Calculated properties

Compound & Space group & Theory & Remark & Energy of mixing from Sc3ZnO and Sc3ZnC in the Pm-3m structure [meV/atom] \\
\hline
Sc$_{6}$Zn$_{2}$CO & Fm$\bar{3}$m, No. 225 & SevenNet-0 (machine-learned potential) & doubtful: the cell and its end members may not have kept one structure & -39.13 \\